Calculated properties

formula & symmetry & system & method & remark & result \\
\hline
Al(C$_{2}$H$_{5}$)I$_{2}$* dissociating to AlI$_{2}$* + C$_{2}$H$_{5}$* on Al/Cu-terminated θ-CuAl$_{2}$ (101) & - & - & rev-vdW-DF2 & - & breaking Al-C bond distance at the TS 2.12 angstrom; ν‡ (magnitude of the imaginary frequency, fixed slab) 28 cm-1; q$_{Bader}$(ads) at the TS -0.19 e; E$_{ZPE}$(TS) − E$_{ZPE}$(IS) -0.03 eV \\
slab of Ge(111) whose top-layer atoms are each capped with one H & - & etch step (*Ge)SiBr3 + HF(g) + H2O(g) → *GeH + H2O(g) + SiBr3F(g) (HF breaking the last Si-Ge back bond, with H2O as the proton's relay), A$_{cell}$ = 1.25 nm² & HSE06-D3(BJ)//r²SCAN+rVV10 & its k-points omit Γ, so the gap may be too wide & theoretical initial thin-slab band gap including surface states 1.82 eV; highest occupied level of the slab relative to the vacuum level before reaction -5.16 eV; LUMO level of the slab before the etch step (E$_{vac}$ = 0) -3.34 eV; theoretical HOMO–LUMO gap of the thin slab after the step (including surface states, any gaseous product removed) 1.82 eV; vacuum-referenced energy of the slab's highest occupied state after reaction and desorption of any volatile product -4.86 eV; vacuum-aligned lowest unoccupied level of the product slab, free of gaseous products -3.04 eV \\
zinc telluride (ZnTe) & F$\bar{4}$3m, No. 216 & mode I cleavage on (100), split across an interplanar gap of 1.53 Å, exposing zinc on one face and tellurium on the opposite face & PBEsol on rescaled r²SCAN geometries & not checked against measurements & maximum traction under rigid separation (estimated at the r2SCAN peak-traction opening) 15.7 GPa \\
bare GaN(10$\bar{1}$0) surface & - & C atom (bonded to H and 2 C; C-C 1.38 to 1.43 Å) of intact adsorbed Pt(MeCp)Me3, adsorption density 1.01 nm⁻² & PBEsol ΔSCF on r²SCAN+rVV10 geometries & not checked against measurements; partly dissociated, with a bond stretched by over 18%; at best metastable, as a reacted form is lower & core-level C 1s binding-energy shift (relative to C bonded to H, 2 C and Pt in gaseous Pt(MeCp)Me3, 1.41, 1.43 and 2.33 Å from its heavy neighbours) -1.12 eV \\
Si(100)-(2×1) surface made up of H–Si–Si–OH dimers with all OH groups on one side of the row & - & band of the bend of OH bonded to Si (mixed with the Si-O stretch of OH bonded to Si; motion of the slab's own bonds; 4 modes per cell), 1.2 nm² per periodic cell & r²SCAN+rVV10 & - & relative contribution of the named vibration to the band 70 % \\
intermediate of the gas-phase ligand exchange Cu(acac)2 + SiCl4 → Cu(acac)Cl + SiCl3OC(CH3)(CHC(CH3)(O)) & - & doublet, with both the old and the new bonds; acac: acetylacetonate & ωB97X-D3(BJ) & - & Cu–O distance (bond broken in the reaction) 2.02 angstrom; copper-oxygen bond order from Mayer analysis for the bond that the reaction breaks 0.49; Si–Cl distance (bond broken in the reaction) 2.45 angstrom; silicon-chlorine bond order from Mayer analysis for the bond that the reaction breaks 0.59; r_Cu–Cl (bond formed during the reaction) 2.27 angstrom; Mayer bond order (MBO) of the Cu–Cl bond created during the reaction 0.68 \\
gaseous AuCl3 & - & name: gold trichloride & binary-encounter-Bethe (BEB) theory on Hartree-Fock orbitals with an ωB97M-V threshold & not checked against measurements & Maxwellian EII rate coefficient at kT_e = 2 eV 1.8e-16 m³/s; Maxwellian EII rate coefficient at kT_e = 3 eV 1.9e-15 m³/s \\
reaction Ir(MeCp)* + O* → Ir(cyclo[C(CH2)CHCHCHCH])* + OH* on Ir(100) & - & - & r²SCAN+rVV10//rev-vdW-DF2 & the same calculation in rev-vdW-DF2 missed its lab check & ΔE‡ from the separately adsorbed reactants 1.08 eV \\
cubic rocksalt (B1) GaN with zinc and molybdenum substituting 25% and 8.33% of the cations, respectively & - & no applied stress, one SQS realization with cell contents Ga$_{32}$Zn$_{12}$Mo$_{4}$N$_{48}$ & HSE06 on r²SCAN+rVV10 geometries & not checked against measurements; an electronic state is unsure & VBM relative to wurtzite, aligned at the anions -0.73 eV; CBM relative to wurtzite CBM (aligned at the anions) 0.28 eV \\
2L MgBr$_{2}$ with parallel AbC BcA stacking & - & stacking order: bottom → top, anions: uppercase & HSE06 on r²SCAN+rVV10 geometries & not checked against measurements & theoretical E$_{g}$ 5.9 eV \\
beta-Si$_{3}$N$_{4}$ & - & Ir interstitial (Ir$_\text{i}$), charge +1, spin 1, about S6 symmetry, nucleus: N with 3 Si at 1.73 to 1.74 Å, 3.29 Å from the atom with the most spin, mean of 6 alike & HSE06 & - & ¹⁴N A-tensor eigenvalue of smallest magnitude -0.20 MHz; principal component of A(¹⁴N) with the second-largest magnitude -0.47 MHz; ¹⁴N HFC tensor principal value of greatest magnitude -0.51 MHz; core-polarization contribution to the ¹⁴N isotropic hyperfine coupling constant 0.03 MHz \\
crystalline InAs (F-43m) containing 6.25 Sb_As impurities per hundred As sites (1.1×10²¹ cm⁻³) & - & periodically arranged neutral impurities, cell dimensions from r2SCAN+rVV10 for the undoped crystal, no spin-orbit interaction & r2SCAN & not checked against measurements & no. of free carriers per dopant (host conduction or valence band) 0.00 \\
wurtzite InN & P63mc & Pd on In's site & r²SCAN with HSE06 band edges & a further charge may be stable; this method missed its lab check & minimum stable charge q$_{min}$ 0.00 e \\
a-GaZnO (Ga:Zn = 1:1) & - & Ga atom (neighbours O at 1.82, 1.84 and 1.87 Å; nearest metal Ga at 2.54 Å; 1.95 Å from the defect) with the most spin in its sphere at an O vacancy holding one H (charge 0; as H on metal; the missing O was bonded to 3 Ga; nearest metals Ga at 1.6 Å, Ga at 2.0 Å, Ga at 2.1 Å, Zn at 3.2 Å and Zn at 3.3 Å) & r2SCAN & not checked against measurements; a learned potential made the glass; it may ionize in a larger cell; this method's Ga and In couplings were 30 to 70% too small in two measured radicals; the isotropic part lacks core polarization; this form is never the stable one in HSE06 & a$_{iso}$ for ⁶⁹Ga 1661 MHz; gallium-69 principal hyperfine value of least magnitude 1595 MHz; gallium-69 principal hyperfine parameter A of intermediate magnitude 1597 MHz; ⁶⁹Ga hyperfine principal value (largest in magnitude) 1791 MHz \\
wurtzite AlN & P6$_{3}$mc, No. 186 & Ge–Zn defect pair (Ge$_\text{Al}$–Zn$_\text{Al}$), charge +1, spin 1/2, about C1 symmetry, nucleus: Al with 4 N at 1.87 to 1.90 Å, 1.9 Å from the atom with the most spin, the higher in isotropic coupling's size of 2 such & DD-PBE0 on HSE06 geometries & - & ²⁷Al C$_{Q}$ 4.81 MHz; Voronoi spin population of the atom -0.003 electrons \\
bixbyite In$_{2}$O$_{3}$ & - & Ir on the In site (Ir$_\text{In}$), In site in a shell of 6 O, mean radius 2.18 Å, charge states +1 and 0 with net moments of 1 μB and 0 μB respectively & r2SCAN & such values missed their lab check & lattice relaxation energy in charge state +1, starting from the relaxed structure of charge state 0 0.60 eV; Huang–Rhys S of the final charge state +1 after a vertical transition at the geometry of charge state 0 12; ħω_eff, charge state q = +1, along the +1/0 configuration coordinate 45 meV; lattice relaxation energy in charge state 0, starting from the relaxed structure of charge state +1 0.59 eV; Huang–Rhys S of the final charge state 0 after a vertical transition at the geometry of charge state +1 12; ħω_eff, charge state q = 0, along the +1/0 configuration coordinate 44 meV \\